Computed values

Formula	Space group	Functional	Density of states at the Fermi energy [per eV per atom]
orthorhombic La2Rh2Zn	Immm	r2SCAN	0.75
tetragonal Mg2Ir	I4/mmm	r2SCAN	0.29